First-principles data

orthorhombic MoN (Pnma, No. 62), N-site Cu (Cu$_{\mathrm{N}}$); PBEsol on r2SCAN geometries (remark: not checked against measurements; the perfect host can distort, which makes this less sure); defect formation energy of dissolved Cu, chemical potentials set by bulk Cu and N$_2$ 4.62 eV
polar orthorhombic (Pca21) HfO2 with Ce on 6.25% of the cation sites, (001) film at +1% biaxial strain, one quasi-random Hf30Ce2O64 cell; r²SCAN (remark: not checked against measurements); a-axis length 5.321 angstrom; b-axis length 5.109 angstrom; c 5.059 angstrom